First-principles data

With r2SCAN meta-GGA, we obtain for the 237Np Mössbauer spectrum of Sn2NpLiBr8 (space group P2/m) an isomeric shift of Np referred to NpAl2 of 30 mm/s.
Calculations on InRhBaGe (space group P4/nmm) with r2SCAN meta-GGA yield a partial DOS of Ba 5d states at EF per eV and Ba atom of 0.29, a partial DOS of Rh 4d states at EF per eV and Rh atom of 0.12, a partial DOS of In 5s states at EF per eV and In atom of 0.050, a partial DOS of In 5p states at EF per eV and In atom of 0.42, a partial DOS of Ge 4s states at EF per eV and Ge atom of 0.005 and a partial DOS of Ge 4p states at EF per eV and Ge atom of 0.10.
Calculations on CaBi2O3(TeO3) (space group R3) with HSE06 hybrid DFT yield a computed smallest direct band-gap energy Eg,dir of 3.93 eV, a computed E_gap with SO coupling of 2.73 eV and a computed Eg^dir (with SOC) of 3.23 eV.
With r2SCAN+U, we obtain for NbFeMn2O6 (space group R3) an in-plane (ab) electron effective mass of 23 m0.
Calculations on BiPt9Mg2 (space group P4/mmm) with r2SCAN meta-GGA yield a Fermi-level DOS including spin-orbit effects of 0.64 per eV per atom.
Calculations on ScMn2Se3 (space group C2/m) with r2SCAN meta-GGA yield a heat of formation of -1.22 eV/atom.
Calculations on AgY2LiS4 (space group P2/m) with HSE06 hybrid DFT yield a computed band gap Eg of 2.67 eV.
Calculations on KRbS (space group Pnma) with HSE06 hybrid DFT yield a computed band gap Eg of 3.41 eV.